First-principles data

Task: estimate the ωB97X-D3(BJ) result for gaseous BMe2Ph (name: dimethyl(phenyl)borane).
Answer: B partial atomic charge (Hirshfeld) 0.19 e, sum of Hirshfeld atomic charges within each CH3 ligand -0.07 e and Hirshfeld group charge of Ph -0.06 e